{"compound": "gas-phase EI fragmentation pathway GaF2(OH) + e⁻ → [GaF2]⁺ + OH + 2e⁻", "method": "ωB97M-V//ωB97X-D3(BJ)", "remark": "not checked against measurements", "thermodynamic energy threshold E_thr at 0 K [eV]": 13.43}
{"compound": "gas-phase DEA reaction WF3Cl2 + e⁻ → WF2Cl2 + F⁻", "method": "PBE0-D3(BJ)//ωB97X-D3(BJ)", "remark": "not checked against measurements", "thermodynamic energy threshold E_thr at 0 K [eV]": 1.51}